Simulation summary

According to r2SCAN+rVV10, an F atom (bonded to 3 Hf of the surface) of reacted WF6 (split into F5W (on Hf and O) and F (on Hf)) on clean m-HfO<sub>2</sub>(-111) (adsorption density 0.76 nm⁻²) (remark: other products may be lower) has a shortest F–Hf bond length to the surface of 2.18 Å, a maximum bond length r<sub>max</sub>(F–Hf_surf) of 2.34 Å and a height along the surface normal, measured from the adsorbate-free slab's topmost heavy atom of -1.5 Å.